crystal & space group & system & theory & WF [eV] \\
\hline
(11-20)-oriented Cs5CuSb2 surface & R-3m & 9.5 Å thick layer & DFT-LDA & 2.39 \\